Calculated properties

According to r²SCAN with HSE06 band edges, a lanthanum dopant on a niobium site (LaNb) in zeta-niobium(V) oxide (remark: less sure for a partly filled d or f shell; a charge may not be stable; the host's gap is unsure) has a transition level above valence band (+2/+1) of 1.34 eV, a transition level below conduction band (+2/+1) of 2.72 eV, a transition level above valence band (+1/0) of 1.48 eV and a transition level below conduction band (+1/0) of 2.58 eV. At the rev-vdW-DF2 level, BCl3(ads) on clean Ru(10-10) (1.09 intact molecules per nm²) (remark: the same calculation in r2SCAN+rVV10 missed its lab check; at best metastable, as a reacted form is lower in r2SCAN+rVV10) shows an adsorption energy (negative if bound) of -2.29 eV. According to r²SCAN ΔSCF, a complex of a calcium dopant on a lanthanum site and a fluorine dopant on an oxygen site (CaLa–FO) in rhombohedral LAO (charge 0, atom: Ca with 1 F at 2.51 Å, 11 O at 2.52 to 2.87 Å and 2 Al at 3.15 Å, part of the defect) (remark: such values missed their lab check, which had only other elements) has a core-level Ca 2p binding-energy shift (relative to Ca on La's site at charge -1) of 0.27 eV, an initial-state part of the Ca 2p shift (relative to Ca on La's site at charge -1) of 0.24 eV and a final-state (screening) part of the Ca 2p shift (relative to Ca on La's site at charge -1) of 0.03 eV. At the r²SCAN+rVV10 level, the reaction O-SiMe(NMe2)2* + NH3 → O-SiMe(NH2)(NMe2)* + HNMe2 (co-reactant's ligand exchange; following O-H* + SiMe(NMe2)3 → O-SiMe(NMe2)2* + HNMe2; the grafted Si is bonded to one O of the surface) on α-cristobalite SiO2(101) with a single-silanol density of 4.9 nm⁻² (1.63 nm² supercell) shows a calculated gap of the thin slab with its surface states (before the step) of 4.14 eV, a calculated gap of the thin slab with its surface states (at the transition state) of 4.83 eV and a calculated gap of the thin slab with its surface states (after the step, with any gaseous product gone) of 5.04 eV. According to rev-vdW-DF2, the reaction AlH(CH3)Cl* → AlHCl* + CH3* on Al/Cu-terminated θ-CuAl2(101) (remark: this method puts whole depositions too far uphill) has a reaction energy (each species adsorbed separately) of 0.16 eV. At the ωB97M-V/SMD//B3LYP-D4 with no outer waters level, [WO2(H2PO4)2(OH)(H2O)]⁻(aq) (distorted octahedral, singlet, ligand bound by 2 phosphoryl O, protonated at phosphoryl O ×4; ligand, in any protonation state: phosphate) shows an intrinsic atomic orbital charge on W of 2.06 e, a mean intrinsic atomic orbital charge per H2PO4 ligand of -0.66 e, a mean intrinsic atomic orbital charge per oxo ligand of -0.71 e, an intrinsic atomic orbital charge on the hydroxide ligand of -0.41 e, an intrinsic atomic orbital charge on the water ligand of 0.11 e and an intrinsic atomic orbital charge on the most positive H of 0.443 e. At the ωB97X-D3(BJ) level, the gas-phase ligand exchange Mo(CH2CHCH2)4 + Si2H6 → MoH(CH2CHCH2)3 + CH2CHCH2SiH2SiH3 shows an activation entropy at 298 K and 1 bar (from separated reactants, singlet path) of -151.2 J/(mol K) and a zero-point contribution to the activation enthalpy (from separated reactants, singlet path) of 3.2 kJ/mol. According to HSE06 ΔSCF on r²SCAN geometries, a Zn atom (neighbours O at 1.94, 1.97 and 1.97 Å; H at 1.69 Å; nearest metal Zn at 2.90 Å; 1.69 Å from the defect) at two interstitial H from a split H2 (charge 0; as one H on metal and a hydroxyl; the metals nearest to either H are Zn at 1.7 Å, Zn at 1.7 Å, Zn at 2.3 Å, Zn at 2.4 Å and Zn at 2.6 Å) in amorphous indium zinc oxide with an atomic In:Zn ratio of 1:5 (remark: not checked against measurements; a learned potential made the glass) has a core-level Zn 2p binding-energy shift (relative to its element's mean in the defect-free film) of 0.12 eV. At the harmonic transition-state theory on optB88-vdW//rev-vdW-DF2 level, the surface reaction Cp(ads) → CHCHCHCHCH(ads) on Rh(100) (remark: the same calculation in rev-vdW-DF2 missed its lab check on barriers) shows a log10 of the forward rate constant in s⁻¹ (200 °C) of 1.7, a log10 of the forward rate constant in s⁻¹ (300 °C) of 3.6, a log10 of the forward rate constant in s⁻¹ (400 °C) of 4.9 and a log10 of the backward rate constant in s⁻¹ (300 °C) of 8.5. According to CCSD(T) with measured sublimation enthalpies and rev-vdW-DF2's formation energy of the solid, the formation of solid TiSi2 from TiBr4(g), 2 SiHCl3(g) and 4 H2(g) with release of 4 HBr(g) and 6 HCl(g) has a reaction enthalpy at 298 K of 6.89 eV. According to r²SCAN+rVV10//rev-vdW-DF2, the reaction PF3* → PF2* + F* on Al-terminated Ni2Al3(10-11) (remark: not checked against measurements; an adsorbate has partly split) has a reaction energy (each species adsorbed separately) of -0.87 eV. According to RPBE, B diffusion along the coincident-site Ru(0001)/TiN(111) heterointerface (N-terminated TiN) (16:13 surface unit cells, twist angle 13.9°, in-plane strain in TiN of 0.3% and 0.3%) (remark: the same calculation in r2SCAN missed its lab check; an idealized interface) has a migration barrier of the interstitial B (along [2-1-10]) of 1.39 eV and a migration barrier of the interstitial B (along [01-10]) of 1.39 eV. According to RPBE on r²SCAN+rVV10 geometries, a TiN(001)/P4mm-PbZr0.5Ti0.5O3(001)/TiN(001) capacitor under short-circuit boundary conditions (17 cation planes thick, ending in (Zr,Ti)O2, ordered alloy, rock-salt TiN strained to fit the film, abrupt single-domain model) (remark: the same calculation in r2SCAN+rVV10 missed its lab check; the electrode is strained by up to 5.5%; carriers spilled into the film in r2SCAN+rVV10, so barriers and fields reflect a pinned band edge, not the interface; includes any change in the interface's bonding) has a change in the electron barrier on polarization switching (pointing away from the electrode minus toward it) of 0.54 eV. According to HSE06, near-interface H interstitial in Al2O3/Ge(001) (0.9 Å into the amorphous Al2O3 from interface 1, the upper (001) face of Ge against Al2O3, bonded to 1 O at charge +1, bonded to 1 O at charge -1) (remark: one site in one model; the H stays a proton, with its electrons on the stack's own atoms) has a net spin moment (charge state -1) of 0.00 μB, a length of the H atom's shortest bond, to O (charge state -1) of 1.021 Å and an intrinsic atomic orbital (IAO) charge of the H atom (charge state -1) of 0.38 e. According to transition-state theory with Eckart tunneling on ωB97M-V//ωB97X-D3(BJ), the gas-phase silylation reaction SiBr4 + SiHCl3 → SiBr3SiCl3 + HBr (remark: not checked against measurements) has a log10 of the rate constant in cm³ molecule⁻¹ s⁻¹ (100 °C, high-pressure limit) of -54.4, a log10 of the rate constant in cm³ molecule⁻¹ s⁻¹ (200 °C, high-pressure limit) of -46.0, a log10 of the rate constant in cm³ molecule⁻¹ s⁻¹ (300 °C, high-pressure limit) of -40.5 and a log10 of the rate constant in cm³ molecule⁻¹ s⁻¹ (400 °C, high-pressure limit) of -36.6. At the LAK on r²SCAN geometries level, a Zn atom (bonded to 4 O; 3.35 Å from the defect) at an O vacancy holding two H (charge 0; as two H on metals; the missing O was bonded to 2 In and 1 Zn; nearest metals Zn at 2.0 Å, In at 2.1 Å, Zn at 2.9 Å, In at 3.1 Å and Zn at 3.4 Å) in amorphous 2:1:2 indium-gallium-zinc oxide (remark: such values missed their lab check; a learned potential made the glass; includes a lasting rearrangement of the glass; the sign means little, as η is near 1) shows a quadrupole coupling C_Q of ⁶⁷Zn of -15.2 MHz.